Simulation summary

K₂Li₆Pd (space group R-3m) by r²SCAN+rVV10 → ionisation energy of a free-standing layer 2.46 eV, vacuum potential step across an isolated monolayer 0.00 eV, computed bandgap difference ΔE_g (isolated layer minus bulk crystal) 0.00 eV, 2D magnetization M_2D of a freestanding layer 0 μB per nm²